According to r2SCAN+rVV10, BaSe3 (space group #113) has an E_form of -1.3 eV atom⁻¹. According to r2SCAN+rVV10, RuOsTe4 (space group #14) has an E_form of -0.3 eV atom⁻¹. At the r2SCAN+rVV10 level, In2TeSe2 (space group I41md) shows an E_form of -0.6 eV atom⁻¹. At the DFT-r2SCAN level, Ba2BiVO6 (space group Cmc21) shows an E_form of -2.6 eV atom⁻¹. At the r2SCAN+U level, MnGa2O4 (space group #148) shows an E_form of -2.1 eV atom⁻¹. At the DFT-r2SCAN level, Zn3(BO3)2 (space group #58) shows an E_form of -2.0 eV atom⁻¹. According to DFT-r2SCAN, MgCoSi (space group #129) has an E_form of -0.3 eV atom⁻¹. At the r2SCAN+rVV10 level, C4HB3N3 (space group R-3m) shows an E_form of -0.8 eV atom⁻¹. At the DFT-r2SCAN level, Sr3VO5 (space group #130) shows an E_form of -3.0 eV atom⁻¹. According to DFT-r2SCAN, NaZr2TaC2S2 (space group #166) has an E_form of -1.3 eV atom⁻¹. According to DFT-r2SCAN, InAl7N8 (space group Cm) has an E_form of -1.4 eV atom⁻¹. At the DFT-r2SCAN level, stillwellite-type BaBAsO5 shows an E_form of -2.4 eV atom⁻¹. According to DFT-r2SCAN, Lu7Ag4Cu3S14 (space group #143) has an E_form of -1.5 eV atom⁻¹. At the r2SCANh level, CaSn2Ru(SO4)6 (space group #146) shows an E_form of -1.6 eV atom⁻¹. At the DFT-r2SCAN level, Ac2CuO4 (space group #139) shows an E_form of -2.8 eV atom⁻¹. At the r2SCANh level, Ba23AgW7TcO48 (space group #216) shows an E_form of -2.7 eV atom⁻¹. At the DFT-r2SCAN level, Pr3Ru4Ge13 (space group #223) shows an E_form of -0.4 eV atom⁻¹. According to DFT-r2SCAN, Sc5Ti4N6 (space group P-1) has an E_form of -1.7 eV atom⁻¹. When CdCl2(H2O) (Pnma) is measured, the formation enthalpy is -688.4 kJ/mol, or -1.189 eV/atom (298 K). At the HSE06+D3 level, CdCl2·H2O (space group #12) shows an E_form of -1.1 eV atom⁻¹. At the DFT-r2SCAN level, SrLa3Cr2Ru2O12 (space group #1) shows an E_form of -2.7 eV atom⁻¹. According to r2SCANh, Ag48HgS23 (space group #38) has an E_form of -0.1 eV atom⁻¹. At the DFT-r2SCAN level, TlIn15Sn16O56 (space group #166) shows an E_form of -1.7 eV atom⁻¹. According to DFT-r2SCAN, Ba6OSe2F6 (space group #162) has an E_form of -3.4 eV atom⁻¹. At the DFT-r2SCAN level, Li2AgSc3S6 (space group #157) shows an E_form of -1.8 eV atom⁻¹.